Simulation summary

formula	space group	theory	result
orthorhombic Ti2PS10	P2_12_12	r2SCAN+rVV10	in-plane m_e* 1.2 mₑ; electron DOS mass m_de 2.3 mₑ; N_C (300 K) 8.5e+19 cm⁻³; E_CB2 − E_CB1 0.08 eV; effective mass of a hole (m*_h) 5.3 mₑ; hole effective mass parallel to the layers 5.7 mₑ
MnC6N2H4Br2	P21	r2SCAN+rVV10	in-plane m_e* 5.7 mₑ; electron DOS mass m_de 5.4 mₑ; N_C (300 K) 3.2e+20 cm⁻³; separation between the lowest conduction band and the next one of the same spin 0.00 eV; effective mass of a hole (m*_h) 2.1 mₑ; hole effective mass parallel to the layers 1.4 mₑ